First-principles data

Ti₂BaNaO₆ in P4/mmm by r²SCAN -> atomic volume 12.2 Å³/atom